Crystal  System  Method  Zr–Cl distance (bond broken in the reaction) [Å]  Mayer bond order (MBO) of the Zr–Cl bond cleaved during the reaction  Al–C distance (bond broken in the reaction) [Å]  Mayer bond order (MBO) of the Al–C bond cleaved during the reaction  r_Zr–C (bond formed during the reaction) [Å]  Mayer bond order (MBO) of the Zr–C bond created during the reaction
pre-reaction complex of the gas-phase ligand exchange Zr(CH3)3Cl + Al(CH3)3 → Zr(CH3)4 + Al(CH3)2Cl  S = 0  ωB97X-D3(BJ)  2.37  1.10  2.06  0.72  2.53  0.43